Crystal & Symmetry & Case & Theory & Result \\
\hline
MnNaK$_{2}$F$_{6}$ & I4/mmm, tetragonal & +2.4% biaxial strain in the (001) plane & GGA-PBE & net magnetization 0.40 Bohr magnetons per atom \\
fluorite-type SiO2 & Fm-3m & - & GGA-PBEsol & energy relative to the P212121 phase 1121 meV/atom \\